HSE06 hybrid DFT gives Mg₂Sc₂Cu [I4/mmm, no. 139] (uniaxial [100] strain of -1.5%) a mean density of states in a window of roughly ±0.2 eV centred on E_F of 0.415 states/eV per atom.

rVV10 predicts that Ti2SSeTe2 [P3m1] has a mean density of states in a window of roughly ±0.2 eV centred on E_F of 0.743 states/eV per atom.

SG4 predicts that Ge₃Si₂C [P3m1, no. 156] ((11-20)-plane biaxial strain: +2.4%, cell clamped out of plane) has a mean density of states in a window of roughly ±0.2 eV centred on E_F of 0.105 states/eV per atom, a strain-induced change in total energy of 14.32 meV/atom and a half-trace of the in-plane stress tensor (compression negative) of 5.130 GPa.

DFT (PBEsol) gives Ti₂CuC [P6₃/mmc, no. 194] a mean density of states in a window of roughly ±0.2 eV centred on E_F of 0.946 states/eV per atom, a Voigt–Reuss–Hill shear modulus of 27.53 GPa, a Young's modulus E in the Hill approximation of 77.71 GPa, an elastic tensor component C11 of 232.6 GPa, an elastic tensor component C12 of 149.4 GPa and an elastic tensor component C13 of 95.06 GPa.

DFT-LDA predicts that AgZnGaSe₃ [Cm, no. 8] has a mean density of states in a window of roughly ±0.2 eV centred on E_F of 0.038 states/eV per atom.

WC gives BaPt₂Zn₂ [I4/mmm, no. 139] a mean density of states in a window of roughly ±0.2 eV centred on E_F of 0.372 states/eV per atom.

DFT (PBEsol) predicts that TiRhCu [C2/c, no. 15] has a mean density of states in a window of roughly ±0.2 eV centred on E_F of 0.496 states/eV per atom.

r2SCAN meta-GGA predicts that BaPdGaSi₂ [I4mm, no. 107] has a mean density of states in a window of roughly ±0.2 eV centred on E_F of 0.315 states/eV per atom, an orientationally averaged unscreened plasma frequency of 4.270 eV, a basal-plane Drude plasma energy ħω_p of 4.231 eV, an intraband plasma frequency ω_p (E ∥ c) of 4.348 eV, an orientationally averaged ρλ figure of merit of 20.08 10⁻¹⁶ Ω m² and an in-plane ρλ product of 20.68 10⁻¹⁶ Ω m².

r2SCAN+SOC gives BaMg₂Cu₂ [I4/mmm, no. 139] (uniaxial [001] strain of +1.5%, laterally clamped) a mean density of states in a window of roughly ±0.2 eV centred on E_F of 0.535 states/eV per atom, a strain-induced change in total energy of 0.931 meV/atom and a uniaxial tensile stress (negative in compression) of 0.871 GPa.

HSE06 hybrid DFT predicts that Zr₃Ti₃Si₂P [P-62m, no. 189] has a mean density of states in a window of roughly ±0.2 eV centred on E_F of 0.269 states/eV per atom.

DFT (PBEsol) gives TiRh2In [P4/mmm] a mean density of states in a window of roughly ±0.2 eV centred on E_F of 0.730 states/eV per atom, an average v_F of 2.867 10⁵ m/s, an orientationally averaged unscreened plasma frequency of 3.681 eV, a basal-plane Drude plasma energy ħω_p of 4.273 eV, an intraband plasma frequency ω_p (E ∥ c) of 2.033 eV and an orientationally averaged ρλ figure of merit of 13.85 10⁻¹⁶ Ω m².

AM05 predicts that MgY₂Al [Fm-3m, no. 225] has a mean density of states in a window of roughly ±0.2 eV centred on E_F of 0.581 states/eV per atom and an average v_F of 3.476 10⁵ m/s.

DFT-LDA gives Nb₃Mo₃IrAl [R3, no. 146] (remark: doubtful: the average over energy may be far from the value at the Fermi level itself, and can even change the other way) a mean density of states in a window of roughly ±0.2 eV centred on E_F of 1.134 states/eV per atom.

rMS-RPBEl gives Mo₃Cr [Immm, no. 71] (+2% equibiaxial strain in (001)) a mean density of states in a window of roughly ±0.2 eV centred on E_F of 0.657 states/eV per atom and an average v_F of 6.112 10⁵ m/s.

r2SCAN meta-GGA gives ErFe₂Si₂ [I4/mmm, no. 139] (-1% equibiaxial strain in (001)) (remark: doubtful: it relaxed to a cell whose proportions differ from the given one's by over 8%) a mean density of states in a window of roughly ±0.2 eV centred on E_F of 1.289 states/eV per atom, a degree of spin polarisation around E_F of -70.14 %, a largest local spin magnetic moment μ_spin of 2.687 μ_B, a strain-induced change in total energy of 40.87 meV/atom and a half-trace of the in-plane stress tensor (compression negative) of -1.153 GPa.

DFT (PBEsol) predicts that Nb₄V₂C₃ [P31m, no. 157] has a mean density of states in a window of roughly ±0.2 eV centred on E_F of 0.559 states/eV per atom.

v2-sregTM gives La₂BiO₂ [I4/mmm, no. 139] (+0.8% equibiaxial strain in (001)) a mean density of states in a window of roughly ±0.2 eV centred on E_F of 0.164 states/eV per atom.

r2SCAN meta-GGA predicts that antiperovskite Co₃ZnC has a mean density of states in a window of roughly ±0.2 eV centred on E_F of 0.780 states/eV per atom, a degree of spin polarisation around E_F of -59.28 % and a largest local spin magnetic moment μ_spin of 1.573 μ_B.

BEEF-vdW gives Hf₂WPd [P4/mmm, no. 123] (uniaxial [110] strain of +1.5%) a mean density of states in a window of roughly ±0.2 eV centred on E_F of 0.704 states/eV per atom, an average v_F of 4.255 10⁵ m/s, a strain-induced change in total energy of 2.425 meV/atom and a uniaxial tensile stress (negative in compression) of 2.767 GPa.

r2SCAN+SOC gives W₆MoSn [Pm-3, no. 200] a mean density of states in a window of roughly ±0.2 eV centred on E_F of 0.534 states/eV per atom.

rVV10 predicts that VTe₂ [P6₃mc, no. 186] has a mean density of states in a window of roughly ±0.2 eV centred on E_F of 0.917 states/eV per atom, a degree of spin polarisation around E_F of 70.07 % and a largest local spin magnetic moment μ_spin of 1.325 μ_B.

optB86b-vdW gives Hf₂Mo [Cmcm, no. 63] (uniaxial [010] strain of +2%) a mean density of states in a window of roughly ±0.2 eV centred on E_F of 1.184 states/eV per atom.

HISS gives NiAgIn₄ [P4/mmm, no. 123] a mean density of states in a window of roughly ±0.2 eV centred on E_F of 0.273 states/eV per atom.

HSE06 hybrid DFT gives Pt₅Au [P4/mmm, no. 123] (external pressure of 10 GPa) a mean density of states in a window of roughly ±0.2 eV centred on E_F of 0.652 states/eV per atom.

mBEEF gives Ti₃MoSi₂ [Cmmm, no. 65] a mean density of states in a window of roughly ±0.2 eV centred on E_F of 0.807 states/eV per atom.

AM05 gives Pt₂CuIn [Pmmm, no. 47] a mean density of states in a window of roughly ±0.2 eV centred on E_F of 0.255 states/eV per atom, an average v_F of 8.992 10⁵ m/s and an E − E(I4/mmm) of 45.24 meV/atom.

TM gives Ag₂CuAsTe₄ [I-4, no. 82] (+1% equibiaxial strain in (110)) a mean density of states in a window of roughly ±0.2 eV centred on E_F of 0.269 states/eV per atom.

DFT (PBEsol) predicts that AgNi7 [P4/mmm] (on the lattice of AgCu7) has a mean density of states in a window of roughly ±0.2 eV centred on E_F of 1.632 states/eV per atom, a degree of spin polarisation around E_F of -76.48 % and a largest local spin magnetic moment μ_spin of 0.674 μ_B.

r2SCAN+SOC gives Y₃LuB₄ [Cm, no. 8] (+1.6% equibiaxial strain in (001)) a mean density of states in a window of roughly ±0.2 eV centred on E_F of 0.588 states/eV per atom.

SG4 predicts that D022 NbNi₃ has a mean density of states in a window of roughly ±0.2 eV centred on E_F of 0.414 states/eV per atom and an average v_F of 4.049 10⁵ m/s.

DFT (PBEsol) predicts that Ga₂C [P-3m1, no. 164] has a mean density of states in a window of roughly ±0.2 eV centred on E_F of 0.201 states/eV per atom, an average v_F of 8.796 10⁵ m/s, an orientationally averaged unscreened plasma frequency of 6.337 eV, a basal-plane Drude plasma energy ħω_p of 6.235 eV, an intraband plasma frequency ω_p (E ∥ c) of 6.537 eV and an orientationally averaged ρλ figure of merit of 13.98 10⁻¹⁶ Ω m².

r2SCAN+D3(BJ)-ATM predicts that MgPd₂Ag [Fm-3m, no. 225] has a mean density of states in a window of roughly ±0.2 eV centred on E_F of 0.191 states/eV per atom, an average v_F of 10.02 10⁵ m/s, an orientationally averaged unscreened plasma frequency of 5.940 eV and an orientationally averaged ρλ figure of merit of 16.04 10⁻¹⁶ Ω m².